Computed values

Task: estimate the DFT-HSE06 result for LuScSi2O7 (C2).
Answer: calculated band gap 6.75 eV

Task: estimate the DFT-r2SCAN result for a (010)-oriented Pt3NiSi4 surface (P21/m, #11) (7.1 Å film).
Answer: density of states within about 0.2 eV of the Fermi level 0.335 states/eV per atom

Q: What does DFT-PBEsol give for a thin (11-20)-oriented layer of CdZnS2 (about 8 Å thick (on the ordered crystal's own axes), with Te for the outermost S)?
A: The calculated band gap is 2.16 eV.

Q: What does DFT (LDA) give for Sb substituting for Sn in Cu3Sn (P63/mmc) (1 in 6)?
A: The density of states within about 0.4 eV of the Fermi level is 0.259 states/eV per atom.

Q: What does AM05 give for the (100) surface of Ga3AsSb2 (I-4m2) (4.2 Å film)?
A: The calculated smallest direct gap is 0.970 eV.

Task: estimate the DFT-r2SCAN result for Mg2Sc (P63/mmc).
Answer: density of states within about 0.2 eV of the Fermi level 0.975 states/eV per atom

Task: estimate the r²SCAN+rVV10 result for a (100)-oriented IrPtGe2 surface (Pmn21, #31) (7.4 Å film).
Answer: surface energy 1.91 J/m2

Q: What does DFT-PBEsol give for Zr2Ag (I4/mmm, #139)?
A: The formation energy is -0.13 eV/atom.

Task: estimate the DFT (LDA) result for carbon (C) (Fd-3m, #227).
Answer: calculated widest gap near the Fermi level 4.227 eV and calculated gap between filled and empty levels 4.227 eV
Experimentally, it has a band gap of 5.5 eV (diamond, bulk).

Task: estimate the DFT-PBEsol result for the (11-20) surface of Al2AsSb (P3m1) (8.4 Å film) (remark: doubtful: it includes the strain energy of another functional's geometry).
Answer: surface energy 0.57 J/m2

Q: What does DFT-PBEsol give for the (110) surface plane of silicon (Si) (9.7 Å film, hydrogen-capped)?
A: The ionization energy is 4.68 eV.

Task: estimate the DFT (LDA) result for the (0001) surface plane of ferric oxide (Fe2O3) (R-3c, #167) (6.6 Å film).
Answer: density of states within about 0.2 eV of the Fermi level 0.999 states/eV per atom, spin polarisation near the Fermi level -67.60 % and largest spin moment on one atom 3.352 μB

Task: estimate the DFT-PBEsol result for CaAgNiP2 (I-4m2).
Answer: density of states within about 0.2 eV of the Fermi level 0.260 states/eV per atom

Q: What does WC give for a (100)-oriented InGa4As5 surface (Imm2, #44) (8.3 Å film) (remark: doubtful: it includes the strain energy of another functional's geometry)?
A: The surface energy is 0.65 J/m2.

Task: estimate the DFT-PBEsol result for the Ag_Au defect (site 2 of 3) in Pt6Au5Zn (P-6m2, #187) (6.67% Ag).
Answer: density of states within about 0.4 eV of the Fermi level 0.525 states/eV per atom

Task: estimate the DFT-PBEsol result for MgSn2Br6 (P-31m, #162).
Answer: formation energy -1.10 eV/atom